Computed values

At the r²SCAN+rVV10 level, the neutral point defect C_N in CsNiC2N2Br (I4/mmm, No. 139) (28 atoms per supercell) shows a net spin moment of the cell of 3 μB and a largest spin moment on one atom of 1.593 μB.
At the r2SCAN level, the point defect Re_V in orthorhombic vanadium pentoxide (Pmmn, No. 59) (site fraction 1/8) shows a net spin moment of the cell of 2 μB and a largest spin moment on one atom of 0.606 μB.
At the SCAN+rVV10 level, the point defect Zn_Ni in CdI2-type nickel dioxide (x_Zn = 16.7%) shows a net spin moment of the cell of 2 μB and a largest spin moment on one atom of 0.285 μB.
At the r2SCAN level, CsTe2O6 (Fd-3m, No. 227) shows a density of states within about 0.4 eV of the Fermi level of 0.056 states/eV per atom.